Calculated properties

Crystal; Symmetry; Functional; VRH shear modulus G [GPa]; E_Hill [GPa]; Stiffness matrix element C11 [GPa]; Stiffness matrix element C12 [GPa]; Stiffness matrix element C13 [GPa]; Stiffness matrix element C33 [GPa]
hexagonal Ta5C6; No. 193; PET-OMAD-S (machine-learned potential); 149.1; 373.4; 455.4; 121.7; 173.3; 413.2
rhombohedral zinc tin nitride; No. 160; PET-MAD-S 1.6 (machine-learned potential); 64.35; 167.4; 263.9; 100.9; 69.59; 254.4